formula  symmetry  system  theory  result
monoclinic Si<sub>8</sub>Ti<sub>3</sub>Zr  Cm  neutral Si vacancy (site 1 of 6), 24 atoms/cell  DFT-r2SCAN  N(E) within ~0.4 eV of E<sub>F</sub> 0.313 states/eV per atom
trigonal Hf<sub>4</sub>Se<sub>3</sub>Te<sub>5</sub>  P3m1  P dopant on a Se site (site 3 of 3), 16.7% P doping  SCAN  N(E) within ~0.4 eV of E<sub>F</sub> 0.254 states/eV per atom
rhombohedral Co<sub>3</sub>Fe<sub>3</sub>Ge<sub>4</sub>Li  R3m  -  WC  N(E) within ~0.4 eV of E<sub>F</sub> 0.847 states/eV per atom; spin polarization near E<sub>F</sub> -32.17 %; highest spin moment of any atom 2.006 μ_B
HfNbTi₂O₈  Cmm2  -  DFT-PBE  N(E) within ~0.4 eV of E<sub>F</sub> 0.332 states/eV per atom; spin polarization near E<sub>F</sub> 48.86 %; highest spin moment of any atom 0.338 μ_B